r²SCAN gives Y$_{3}$O$_{4}$ (yttrium oxide) (Fd-3m) a formation energy per atom of -3.48 eV/atom.
r²SCAN predicts that Sc$_{2}$TiSi (scandium titanium silicide) (I4/mmm) has a formation energy per atom of -0.33 eV/atom.